With a symmetry test for polarity (on r2SCAN's structure), we obtain for Hf₄SrBa₃O₁₂ (space group I4/mmm, tetragonal) a theoretical polarization switching field of 0 MV/cm.
Calculations on Ba3SrTi4O12 (space group I4mm) with a switching path (energies and Berry phases in r2SCAN) yield a theoretical polarization switching field of 2.1 MV/cm.
With a switching path (energies and Berry phases in r2SCAN), we obtain for Hf₄Ca₃SrO₁₂ (space group Pmc2₁, orthorhombic) a theoretical polarization switching field of 194.2 MV/cm.